Calculated properties

| Crystal | Symmetry | Case | Theory | Remark | Result |
|---|---|---|---|---|---|
| rhombohedral Cs3RbBr2I2 | R-3m | (10-10) slab, 4.5 Å thick layer | PET-MAD-S 1.6 (machine-learned potential) | - | surface formation energy 0.19 J/m² |
| PdAu | R-3m | Pt substituting for Au, under -0.5% of biaxial strain in the (0001) plane ({111} on the underlying cubic axes), 1 in 16 | DFT-PBEsol | - | lattice parameter along the a axis 2.818 Å; c-axis lattice parameter 13.68 Å; mean distance between the dopant and its 12 nearest neighbours 2.795 Å; relative change in mean atomic volume -0.152 % |
| triclinic Y2AlGa3N6 | P1 | - | r²SCAN+rVV10 | doubtful: it includes the strain energy of another functional's geometry | E_mix (ref. YAl2N3 and YGa2N3, both Cmc21) 0.969 meV atom⁻¹ |
| cubic Cr (elemental chromium) | Im-3m | neutral H_i, 32-atom cell, μ_i = μ_i(pure element) | DFT-PBEsol | - | formation enthalpy 0.49 eV |